Calculated properties

Crystal & Space group & Case & Functional & Total energy per atom referenced to zero strain [meV per atom] & Average in-plane stress (tensile positive) [GPa] \\
\hline
trigonal HfSnO₄ & P3̄m1, trigonal & biaxial ε∥ = +1%, (0001) plane & DFT-LDA & 3.434 & 4.157 \\